Computed values

[LDA] antipolar orthorhombic (Pbca) HfO2, clamped to the polar phase's (101) plane at +1% biaxial strain, in its own lowest orientation (remark: not checked against measurements): energy difference from the polar Pca2_1 film, E − E_film(Pca2_1) = -15.5 meV per formula unit